Simulation summary

wurtzite cadmium selenide (P6_3mc, no. 186), Bi dopant on a Se site by r2SCAN+rVV10 with HSE06 band edges (remark: spin-orbit coupling matters here, and is left out; this method missed its lab check) -> (+/0) level relative to the valence band maximum 0.58 eV, (+/0) level's depth below the conduction band minimum 1.00 eV, (0/-) level relative to the valence band maximum 1.08 eV, (0/-) level's depth below the conduction band minimum 0.50 eV